Computed values

gaseous PtCl2(cod)⁺, doublet, cation of: dichloro(1,5-cyclooctadiene)platinum
functional: ωB97X-D3(BJ)
Pt Hirshfeld charge: 0.44 e
Hirshfeld atomic charge of each Cl: 0.00 e
Hirshfeld charge of 1,5-cyclooctadiene (cod): 0.57 e
Hirshfeld spin population on the Pt atom: 0.00
Hirshfeld ρs per Cl atom: 0.49
Hirshfeld spin population on the 1,5-cyclooctadiene ligand: 0.02